| Compound | Space group | Case | Theory | Remark | Result |
|---|---|---|---|---|---|
| HCl attack on a Ti(OH)2F-OTi(OH)3 cluster representing TiO2 with Ti–O bond rupture in aqueous medium | - | pathway with the new ligand coordinating to the metal first, 3 additional explicit waters, preformed etchant complex at 1 mol/L | r²SCAN-D4/SMD//B3LYP-D4 | this method missed its lab check; includes the metal's uptake of water; the metal may hold too few waters; forms with a further bridge, which can be much lower, were left out | Gibbs free energy of the reactant complex relative to the separated reactants at 25 °C -21.5 kJ mol⁻¹; ΔG_TS1 relative to the sum of the isolated reactants (Ti–Cl bond making, T = 25 °C) 5.9 kJ mol⁻¹; G(first intermediate) − G(separated reactants) at 25 °C (intermediate with the bond intact and a new non-water group on the metal) -20.9 kJ mol⁻¹; Gibbs free energy change from the isolated reactants to the second transition state (hydrogen transfer) at 25 °C 1.5 kJ mol⁻¹; relative free energy of the bond-intact second intermediate bearing a new non-aqua ligand on the metal (25 °C, sum of isolated reactants set to zero) 2.5 kJ mol⁻¹; ΔG(TS3, Ti–O cleavage) vs. separated reactants at 25 °C 13.6 kJ mol⁻¹ |
| cubic boron monoarsenide | F-43m, No. 216 | interstitial lithium atom, charge state +1 | PBEsol | - | isotropic on-site force constant of Li 7.4 eV/Å² |
| Cl at the coincidence interface of Cu(111) with N-terminated wurtzite AlN(000-1) | - | one solute atom per 0.72 nm², matched at 13:9 surface cells, rotated by 13.9°, AlN strained by -2.2% and -2.2% | r²SCAN | not checked against measurements; an idealized interface, with no sites tried inside the AlN; the fracture surfaces are metastable; the conductor would break within itself first | free-surface segregation energy of a solute from a substitutional site in bulk Cu to the Cu fracture surface (negative if bound) -4.16 eV |
| a-InGaZnO4 model prepared by cooling at 270 K/ps | - | O atom (bonded to 2 In and 2 Ga; 3.11 Å from the defect) at an O vacancy (charge +2; the missing O was bonded to 1 In, 1 Ga and 2 Zn; nearest metals Zn at 1.6 Å, In at 2.3 Å, Zn at 2.3 Å, Ga at 2.7 Å and In at 3.4 Å) | HSE06 on r²SCAN geometries | such values missed their lab check; a learned potential made the glass; the sign means little, as η is near 1 | ¹⁷O NMR quadrupolar coupling parameter C_Q 1.88 MHz |